According to PBEsol + SOC, ScTe$_2$ in Immm, #71 has a resistivity rise at 300 K of 0.35 % per K, a resistivity at 77 K of 6.2 μΩ cm, a resistivity of 8nm wire along best of three axes at 300 K of 17 μΩ cm, a current weighted mean free path at 300 K of 7.1 nm, a Drude lifetime at 300 K of 10 fs and an electronic thermal conductivity by Wiedemann Franz at 300 K of 21 W/(m K).

At the PBEsol + SOC level, Pt$_2$SnY in P6$_3$/mmc, #194 shows a resistivity rise at 300 K of 0.35 % per K, a resistivity at 77 K of 4.0 μΩ cm, a resistivity of 8nm wire along best of three axes at 300 K of 29 μΩ cm, a current weighted mean free path at 300 K of 7.9 nm, a Drude lifetime at 300 K of 12 fs and an electronic thermal conductivity by Wiedemann Franz at 300 K of 35 W/(m K).

At the r²SCAN level, Zr5AlSn3 in P63/mcm shows a resistivity rise at 300 K of 0.36 % per K, a resistivity at 77 K of 12 μΩ cm, a resistivity of 8nm wire along best of three axes at 300 K of 41 μΩ cm, a current weighted mean free path at 300 K of 3.4 nm, a Drude lifetime at 300 K of 9.2 fs and an electronic thermal conductivity by Wiedemann Franz at 300 K of 11 W/(m K).

At the r²SCAN level, ThSi2-type BaGe2 in I41/amd shows a resistivity rise at 300 K of 0.35 % per K, a resistivity at 77 K of 23 μΩ cm, a resistivity of 8nm wire along best of three axes at 300 K of 120 μΩ cm, a current weighted mean free path at 300 K of 3.1 nm, a Drude lifetime at 300 K of 5.9 fs and an electronic thermal conductivity by Wiedemann Franz at 300 K of 6.6 W/(m K).

According to PBEsol + SOC, Al$_6$AuSr in P4/mmm, #123 has a resistivity rise at 300 K of 0.38 % per K, a resistivity at 77 K of 2.1 μΩ cm, a resistivity of 8nm wire along best of three axes at 300 K of 42 μΩ cm, a current weighted mean free path at 300 K of 15 nm, a Drude lifetime at 300 K of 18 fs and an electronic thermal conductivity by Wiedemann Franz at 300 K of 46 W/(m K).

According to r²SCAN, Al$_2$Si$_2$Sr$_3$ in Immm, #71 has a resistivity rise at 300 K of 0.37 % per K, a resistivity at 77 K of 7.9 μΩ cm, a resistivity of 8nm wire along best of three axes at 300 K of 49 μΩ cm, a current weighted mean free path at 300 K of 8.5 nm, a Drude lifetime at 300 K of 16 fs and an electronic thermal conductivity by Wiedemann Franz at 300 K of 13 W/(m K).

According to r²SCAN, Ti3C2N in Immm has a resistivity rise at 300 K of 0.52 % per K, a resistivity at 77 K of 0.57 μΩ cm, a resistivity of 8nm wire along best of three axes at 300 K of 19 μΩ cm, a current weighted mean free path at 300 K of 9.1 nm, a Drude lifetime at 300 K of 13 fs and an electronic thermal conductivity by Wiedemann Franz at 300 K of 55 W/(m K).

According to r²SCAN, AuGeIn$_2$Sr in I4mm, #107 has a resistivity rise at 300 K of 0.34 % per K, a resistivity at 77 K of 3.8 μΩ cm, a resistivity of 8nm wire along best of three axes at 300 K of 31 μΩ cm, a current weighted mean free path at 300 K of 14 nm, a Drude lifetime at 300 K of 14 fs and an electronic thermal conductivity by Wiedemann Franz at 300 K of 41 W/(m K).